reaction MoO2F2(g) + 3 SiH4(g) → Mo(s) + SiF2(g) + 2 SiH3OH(g) + 2 H2(g) by CCSD(T) with measured sublimation enthalpies -> change in enthalpy on reaction, ΔH, at 298 K -3.39 eV
reaction Ir(MeCp)(chd)(g) + 12 (CH3)2NNH2(g) → Ir(s) + 12 CH3NCH2(g) + 12 HCN(g) + 39/2 H2(g), chd: 1,3-cyclohexadiene by ωB97M(2) with measured sublimation enthalpies (remark: the same calculation in ωB97M-V missed its lab check) -> change in enthalpy on reaction, ΔH, at 298 K 15.91 eV
reaction 1/2 [RuCl2(CO)3]2(g) + 1/2 Si2H6(g) → Ru(s) + SiCl2(g) + 3 CO(g) + 3/2 H2(g) by ωB97M-V with measured sublimation enthalpies (remark: this method missed its lab check) -> change in enthalpy on reaction, ΔH, at 298 K 1.51 eV
reaction Rh(C2H4)2Cp(g) + 18 H2O(g) → Rh(s) + 9 CO2(g) + 49/2 H2(g) by CCSD(T) with measured sublimation enthalpies -> change in enthalpy on reaction, ΔH, at 298 K 6.69 eV